{"formula": "RuCpEt(CO)2 adsorbed on bare θ-TaN(0001), ending in Ta", "case": "molecular adsorption, coverage 1.12 nm⁻²", "xc": "r²SCAN+rVV10", "remark": "the surface is metastable, as it has a lower form; at best metastable, as a reacted form is lower in r2SCAN+rVV10", "maximum adsorption-induced C–H bond length change [angstrom]": 0.098}